{"compound": "niobium carbide", "space_group": "No. 225", "system": "rhodium diffusion by exchange with a vacancy, substituting for C, as a complex with a vacant C site", "method": "optB86b-vdW on r2SCAN geometries", "remark": "not checked against measurements", "solute-vacancy binding energy (positive if they attract) [eV]": 0.01}
{"compound": "RuAl", "space_group": "Pm-3m", "system": "Re migration by the vacancy mechanism, on Al's site, paired with a vacancy of Al", "method": "optB86b-vdW on r2SCAN geometries", "remark": "not checked against measurements; the vacancy wasn't relaxed in its final electronic state; in the lowest pair an atom of Ru has filled the Al vacancy and left its own site empty", "solute-vacancy binding energy (positive if they attract) [eV]": 0.17}
{"compound": "tantalum diboride", "space_group": "No. 191", "system": "chromium diffusion by exchange with a vacancy, substituting for Ta, as a complex with a vacant Ta site", "method": "optB86b-vdW on r2SCAN geometries", "remark": "not checked against measurements", "solute-vacancy binding energy (positive if they attract) [eV]": -0.02}
{"compound": "molybdenum phosphide", "space_group": "No. 187", "system": "tin diffusion by exchange with a vacancy, substituting for Mo, as a complex with a vacant Mo site", "method": "r²SCAN", "remark": "not checked against measurements; a structure wasn't relaxed in its final electronic state", "solute-vacancy binding energy (positive if they attract) [eV]": 0.51}
{"compound": "RhSi", "space_group": "Pnma", "system": "Co migration by the vacancy mechanism, on Si's site, paired with a vacancy of Si, axes b < a < c", "method": "optB86b-vdW on r2SCAN geometries", "remark": "not checked against measurements", "solute-vacancy binding energy (positive if they attract) [eV]": 0.17}
{"compound": "dinickel silicide", "space_group": "No. 62", "system": "calcium diffusion by exchange with a vacancy, replacing nickel, paired with a nickel vacancy, b the shortest and c the longest axis", "method": "r²SCAN", "remark": "not checked against measurements", "solute-vacancy binding energy (positive if they attract) [eV]": 0.52}
{"compound": "niobium trialuminide", "space_group": "No. 139", "system": "scandium diffusion by exchange with a vacancy, substituting for Al, as a complex with a vacant Al site", "method": "r²SCAN", "remark": "not checked against measurements", "solute-vacancy binding energy (positive if they attract) [eV]": 0.02}
{"compound": "molybdenum disilicide", "space_group": "No. 139", "system": "niobium diffusion by exchange with a vacancy, substituting for Mo, as a complex with a vacant Mo site", "method": "PBEsol on r2SCAN geometries", "remark": "not checked against measurements; may not be converged with the cell's size; a structure wasn't relaxed in its final electronic state", "solute-vacancy binding energy (positive if they attract) [eV]": 0.03}
{"compound": "pentatitanium trisilicide", "space_group": "No. 193", "system": "indium diffusion by exchange with a vacancy, substituting for Ti, as a complex with a vacant Ti site", "method": "PBEsol on r2SCAN geometries", "remark": "not checked against measurements", "solute-vacancy binding energy (positive if they attract) [eV]": 0.30}
{"compound": "ScAl", "space_group": "No. 221", "system": "lanthanum diffusion by exchange with a vacancy, substituting for Sc, as a complex with a vacant Sc site", "method": "r²SCAN", "remark": "not checked against measurements; may not be converged with the cell's size", "solute-vacancy binding energy (positive if they attract) [eV]": 0.26}
{"compound": "niobium diboride", "space_group": "No. 191", "system": "nickel diffusion by exchange with a vacancy, substituting for Nb, as a complex with a vacant Nb site", "method": "PBEsol on r2SCAN geometries", "remark": "not checked against measurements", "solute-vacancy binding energy (positive if they attract) [eV]": -0.04}
{"compound": "tantalum hemicarbide", "space_group": "No. 164", "system": "rhenium diffusion by exchange with a vacancy, substituting for Ta, as a complex with a vacant Ta site", "method": "RPBE on r2SCAN geometries", "remark": "not checked against measurements; a structure wasn't relaxed in its final electronic state", "solute-vacancy binding energy (positive if they attract) [eV]": 0.22}